DFT results

With optB88-vdW, we obtain for TiAl<sub>4</sub> (No. 166) a mean density of states in a window of roughly ±0.2 eV centred on E<sub>F</sub> of 0.562 states/eV per atom.